First-principles data

Formula	System	Theory	Remark	Result
reconstructed clean β-Ga2O3(010) surface after replacement of 5.1 O atoms per nm² with 2 Cl each	reaction O(surface) + 2 HCl(g) → 2 Cl(surface) + H2O(g), 1.37 nm² slab cell	r2SCAN+rVV10	not checked against measurements; a rebuilt layer, which a real surface needn't reach	ΔE_r averaged over coverage from 0 to this value -1.96 eV; coverage-averaged reaction energy, 2.9 nm⁻² → this coverage -1.36 eV
two-atom system of uncharged Cs and Re in free space	lowest state identified, spin-unrestricted SCF	scalar-relativistic r2SCAN	-	⟨S²⟩ value at R = 0.9 Å 0.00; ⟨S²⟩ value at R = 1 Å 0.00; ⟨S²⟩ value at R = 1.1 Å 0.00; ⟨S²⟩ value at R = 1.2 Å 2.01; ⟨S²⟩ value at R = 1.3 Å 2.01; ⟨S²⟩ value at R = 1.4 Å 2.01
polar dissociation of an isolated MoSF molecule to MoS⁺ and F⁻ by electron impact	-	CCSD(T)//ωB97X-D3(BJ)	not checked against measurements; some of this molecule's thresholds have a large triples correction; spin-contaminated	thermochemical threshold at 0 K 9.63 eV
low-density non-crystalline InGaZnO4 (mass density 5.24 g/cm³)	O atom (neighbours Zn at 1.88 Å (which has 4 O), Zn at 2.01 Å (4 O), Zn at 2.09 Å (4 O), In at 2.20 Å (5 O)), defect-free quenched configuration #3, spectral broadening 1 eV, measured ZnO peak used as the energy calibration standard	LAK with a full core hole on r2SCAN geometries	not checked against measurements; a learned potential made the glass	σ_peak (O K-edge absorption, 1st of 3 peaks) 1.03 Mb; O K-edge absorption cross section at the 2nd of 3 peaks 0.51 Mb; O K-edge absorption cross section at the 3rd of 3 peaks 0.38 Mb